α-cristobalite SiO2(101) with 4.9 single silanols per nm², reaction O-H* + SiI4 → O-SiI3* + HI (first ligand exchange), 1.63 nm² cell
functional: transition-state theory on rev-vdW-DF2//r2SCAN+rVV10
remark: r2SCAN+rVV10 missed its lab check on barriers
log10 surface reaction rate constant (s⁻¹, from the adsorbed state, 300 °C): 2.9
log10 surface reaction rate constant (s⁻¹, from the adsorbed state, 400 °C): 4.3